First-principles data

[r2SCAN+D3(BJ)] AgCaAsO4 (space group #63): atomic volume = 13.7 A^3/atom
[DFT-r2SCAN] La2In2Si3Ge (space group P3m1): atomic volume = 24.2 A^3/atom
[MACE-MPA-0 (machine-learned potential)] intermetallic NiAgCu3 (space group #160): atomic volume = 13.1 A^3/atom
[DFT (LDA)] titanium tin oxide (TiSnO4) (space group #119), ε_biax = +4.5% in the (001) plane: atomic volume = 12.7 A^3/atom
[CHGNet 0.3.0 (machine-learned potential)] aluminum vanadate (AlVO4) (space group #216), ε_biax = +2% in the (001) plane: atomic volume = 21.9 A^3/atom
[optB88-vdW] intermetallic HfTiLi (space group #129): atomic volume = 19.1 A^3/atom
[SevenNet-l3i5 (machine-learned potential)] Cd2Zn4SOTe4 (space group C2): atomic volume = 26.3 A^3/atom
[MACE-MPA-0+D3(BJ) (machine-learned potential)] strontium magnesium oxide (SrMgO2) (space group #129): atomic volume = 13.8 A^3/atom
[N12] intermetallic Ti3NbIr2 (space group #65): atomic volume = 15.1 A^3/atom
[DFT-HSE06] magnesium hafnium nitride (MgHfN2) (space group #166): atomic volume = 11.1 A^3/atom
[DFT-HSE06] In2Ag2SeS3 (space group #5), ε_biax = +0.5% in the (001) plane: atomic volume = 25.7 A^3/atom
[DFT (LDA)] ZrMoS3Te (space group P3m1), at 4 GPa (remark: doubtful): atomic volume = 18.6 A^3/atom
[DFT-r2SCAN] calcium magnesium oxide (Ca2MgO3) (space group #164): atomic volume = 12.2 A^3/atom
[optB86b-vdW] intermetallic HfZrZnAg (space group #99): atomic volume = 18.9 A^3/atom
[LAK] Ta3Nb (space group Fm-3m): atomic volume = 19.0 A^3/atom
[PET-OMAD-S (machine-learned potential)] cesium lithium rhodium bromide (Cs2LiRhBr6) (space group #164): atomic volume = 30.5 A^3/atom